Computed values

Task: estimate the HSE result for NaLuSe2 (R-3m).
Answer: V/N 24.8 A^3/atom

Task: estimate the HSE result for tetragonal CuIrMg4 (I422).
Answer: N(E) within ~0.4 eV of EF 0.210 states/eV per atom

Q: What does rSCAN give for Ti3Rh (Fm-3m) (remark: not the ground state)?
A: The magnetic moment is 0.71 μ_B/atom.

Q: What does r²SCAN give for trigonal CdMg2P2 (P3m1)?
A: The conduction-band effective mass is 0.25 mₑ.

Task: estimate the GGA-PBEsol result for monoclinic YAcRb2Te2S2 (P2/m) (remark: doubtful).
Answer: conduction-band effective mass 0.44 mₑ

Task: estimate the HSE result for rhombohedral AlGaIn3N5 (R3m).
Answer: theoretical direct gap Eg,dir 1.186 eV and direction-averaged hole mass mh (harmonic mean) 0.366 mₑ

Q: What does HSE give for orthorhombic Au2K2Se3S (Amm2) (in the Rb2Au2Se3S lattice)?
A: The theoretical energy gap is 1.88 eV.

Task: estimate the GGA-PBEsol result for tetragonal ZnK2GeO4 (I-4) (in the K2CdGeO4 lattice).
Answer: low-frequency dielectric constant 17.3